CaNi2P4 in I4/mmm by DFT-r2SCAN (remark: metallic, and in good metals electrons carry most of the heat) => κ$_e$ at room temperature (Wiedemann–Franz, PBEsol) 15 W/m·K, Pugh ratio (K/G) 2.36, longitudinal speed of sound 6.66 km/s, v$_t$ 3.47 km/s, average sound velocity 3.88 km/s, Debye temperature (Θ$_D$) 456 K, theoretical minimum κ$_L$ 1.2 W/m·K